First-principles data

Zr₂TiPdSi₄ (Pm), -3.6% isotropic strain within the (001) plane / PET-MAD-S 1.6 (machine-learned potential) / energy relative to the unstrained structure: 30.96 meV atom⁻¹ / direction-averaged in-plane stress σ_ip (positive for tension): -8.380 GPa
Hf₄AuCuAl₆ (C2/m), under biaxial strain of +1% in the (001) plane, other dimensions fixed / PBEsol / average nearest-neighbor distance ⟨d_NN⟩: 2.721 angstrom / minimum distance from Al to its nearest neighbors: 2.517 angstrom / distance from Al to its farthest first-shell neighbor: 3.120 angstrom
SrPbHf₂O₆ (P4/mmm) / SevenNet-l3i5 (machine-learned potential) (remark: without LO-TO splitting) / ω_max(Γ): 734 cm⁻¹
AlInZr₂N₄ (Cmmm) / PET-OMat-S (machine-learned potential) / incompressibility: 189 GPa
rhombohedral FeF3 (R-3c), +3% biaxial strain in the (0001) plane / PBE (remark: doubtful) / largest normal-mode wavenumber at the simulation cell's Brillouin-zone center: 560.6 cm⁻¹ / energy relative to the unstrained structure: 2.824 meV atom⁻¹ / direction-averaged in-plane stress σ_ip (positive for tension): 1.633 GPa
TiSi2C3 (P3m1) / PBEsol / frequency of the lowest Γ-point optical mode (negative values denote imaginary frequencies): 56.87 cm⁻¹
Sn₃GeO₈ (Cmmm) / HSE06@PBE / theoretical minimum direct energy gap: 2.325 eV
SnSi₄Ge₁₁ (Pm), -1% isotropic strain within the (010) plane / GFN1-xTB (tight binding) / theoretical bandgap energy: 0.0 eV
AlBa₂NbO₆ (P4/mmm) / r2SCAN (remark: doubtful) / conduction-band effective mass: 0.45 m_e
Ta₇Co₆B₈ (P6/m) / PBE / largest atomic spin magnetic moment: 0.260 μB
Fe₂CoPt₃Ni₂ (Cmmm) / PBEsol / electronic density of states near the Fermi level (within about 0.2 eV): 0.696 states/eV per atom / spin polarization P close to the Fermi level: -40.47 % / largest atomic spin magnetic moment: 2.978 μB
CoFe (Pm3̄m) / PBEsol / second-order elastic constant C12: 179.1 GPa / second-order elastic constant C44: 144.3 GPa / largest atomic spin magnetic moment: 2.683 μB / Hill-averaged Poisson ratio: 0.302 / speed of sound (longitudinal, polycrystalline): 6.330 km/s / isotropic aggregate V_S: 3.374 km/s; vs observed: ordered moment = 2.8 μB (for Fe, ordered alloy, approximate, neutron diffraction and magnetization)